Simulation summary

* free-standing SnO2 in the rutile structure (P42/mnm, (100) slab, thickness = 6 cation layers), 2×1 lateral supercell (A = 30 Å²), top and bottom surfaces each carrying 2 NH3: r²SCAN+rVV10 (remark: not checked against measurements) surface stress along the cell's 6.40 Å edge (positive if tensile) 1.48 N/m, surface stress perpendicular to the cell's 6.40 Å edge (positive if tensile) -0.31 N/m, magnitude of the shear surface stress along the cell's 6.40 Å edge 0.00 N/m